BaMgPdCd [R3m]; DFT-LDA; DOS within ~0.2 eV of EF: 0.585 states/eV per atom; ⟨vF⟩: 5.175 10⁵ m/s
Rh7V [No. 225]; HSE06 hybrid DFT; DOS within ~0.2 eV of EF: 0.812 states/eV per atom; GH: 181.4 GPa; E_Hill: 451.1 GPa; elastic stiffness c11: 470.6 GPa; elastic stiffness c12: 204.1 GPa; elastic stiffness c44: 223.1 GPa
In3Rh2Zr3 [No. 189]; TM; DOS within ~0.2 eV of EF: 0.445 states/eV per atom
NiPdSi4 [No. 166]; OFR2; DOS within ~0.2 eV of EF: 0.332 states/eV per atom
LaFeCoP2 [I-4m2]; HSE12s; DOS within ~0.2 eV of EF: 0.267 states/eV per atom
GeSc [No. 63], (001) plane strained biaxially by +1.6%; DFT-LDA; DOS within ~0.2 eV of EF: 0.491 states/eV per atom; ⟨vF⟩: 4.506 10⁵ m/s; E(ε) − E(0): 5.725 meV atom⁻¹; average in-plane stress (tensile positive): 3.256 GPa
TaPd [P4/nmm], +3% biaxial strain in the (001) plane; r2SCAN+rVV10; DOS within ~0.2 eV of EF: 0.508 states/eV per atom; ⟨vF⟩: 4.652 10⁵ m/s; E(ε) − E(0): 27.70 meV atom⁻¹; average in-plane stress (tensile positive): 9.000 GPa
TiV5W2 [No. 139]; HISS; DOS within ~0.2 eV of EF: 0.882 states/eV per atom
CGeMoSn [No. 115]; r2SCAN+rVV10; DOS within ~0.2 eV of EF: 0.428 states/eV per atom
Mg6NZn2 [No. 123]; vdW-DF; DOS within ~0.2 eV of EF: 0.283 states/eV per atom
AlGaNbTi [No. 47], (100) plane strained biaxially by -1%; HSE06 hybrid DFT (remark: doubtful: the k-mesh, or the interpolation on it, may be too coarse); DOS within ~0.2 eV of EF: 0.383 states/eV per atom
Heusler InMgNi2; LAK; DOS within ~0.2 eV of EF: 0.650 states/eV per atom; ⟨vF⟩: 5.221 10⁵ m/s
CuNiO2 [No. 12]; DFT-LDA; DOS within ~0.2 eV of EF: 0.364 states/eV per atom; ⟨vF⟩: 2.349 10⁵ m/s; spin polarization P close to the Fermi level: 51.34 %; maximum local spin moment: 1.003 μB
AgIn2Zn [No. 99]; DFT (PBEsol); DOS within ~0.2 eV of EF: 0.364 states/eV per atom; direction-averaged ωp: 8.959 eV; ab-plane unscreened plasma frequency: 9.443 eV; free-carrier plasma energy in the c direction: 7.901 eV; directionally averaged resistivity–mean free path product: 8.518 10⁻¹⁶ Ω m²; in-plane ρ0 × λ (⊥ c): 7.766 10⁻¹⁶ Ω m²
CdNi4Sc [No. 216], using the ScNi4Zn cell parameters; N12; DOS within ~0.2 eV of EF: 0.631 states/eV per atom
Nb2MoPt [P4/mmm]; AM05; DOS within ~0.2 eV of EF: 0.914 states/eV per atom; ⟨vF⟩: 3.868 10⁵ m/s
AgCuIn4 [P4/mmm]; rMGGAC; DOS within ~0.2 eV of EF: 0.326 states/eV per atom
PtSi2Zr6 [No. 189]; mBEEF; DOS within ~0.2 eV of EF: 0.991 states/eV per atom
Ga4NSb3 [No. 25]; HSE06 hybrid DFT; DOS within ~0.2 eV of EF: 0.070 states/eV per atom
Ge2PbSi2 [No. 8], using the SnSi2Ge2 cell parameters; DFT (PBEsol); DOS within ~0.2 eV of EF: 0.088 states/eV per atom
GaInTe [No. 156], -2% uniaxial strain parallel to [0001]; DFT (PBEsol); DOS within ~0.2 eV of EF: 0.334 states/eV per atom; ⟨vF⟩: 8.089 10⁵ m/s; E(ε) − E(0): 0.628 meV atom⁻¹; uniaxial stress σ (positive in tension): -0.405 GPa
Mn2CoGe [F-43m]; DFT-LDA; DOS within ~0.2 eV of EF: 0.878 states/eV per atom; ⟨vF⟩: 1.273 10⁵ m/s; spin polarization P close to the Fermi level: 89.12 %; maximum local spin moment: 2.407 μB
ZrTaSeTe3 [P3m1], +0.5% biaxial strain in the (0001) plane; r2SCAN+SOC; DOS within ~0.2 eV of EF: 0.487 states/eV per atom
BaCuIr2 [No. 160]; r2SCAN+rVV10; DOS within ~0.2 eV of EF: 1.002 states/eV per atom; ⟨vF⟩: 2.493 10⁵ m/s
Hf2Se6Ti [No. 148]; DFT-LDA; DOS within ~0.2 eV of EF: 0.137 states/eV per atom
SnGe [P3m1], at 1.5 GPa; DFT-LDA; DOS within ~0.2 eV of EF: 0.115 states/eV per atom
CuPtZr4 [No. 65]; r2SCAN+rVV10; DOS within ~0.2 eV of EF: 0.704 states/eV per atom
AlRu5 [No. 189]; rev-vdW-DF2; DOS within ~0.2 eV of EF: 1.240 states/eV per atom
AuInPtSr [No. 160]; r2SCAN meta-GGA; DOS within ~0.2 eV of EF: 0.421 states/eV per atom; ⟨vF⟩: 7.655 10⁵ m/s; direction-averaged ωp: 5.712 eV; ab-plane unscreened plasma frequency: 6.580 eV; free-carrier plasma energy in the c direction: 3.359 eV; directionally averaged resistivity–mean free path product: 13.73 10⁻¹⁶ Ω m²
Al2In2N3P [No. 156]; TASK; DOS within ~0.2 eV of EF: 0.036 states/eV per atom
CGe6Si [No. 160], +1% uniaxial strain parallel to [0001]; DFT (PBEsol); DOS within ~0.2 eV of EF: 0.092 states/eV per atom; E(ε) − E(0): 1.068 meV atom⁻¹; uniaxial stress σ (positive in tension): 1.726 GPa
ordered VGe0.5Si1.5 [No. 38]; DFT-LDA; DOS within ~0.2 eV of EF: 0.423 states/eV per atom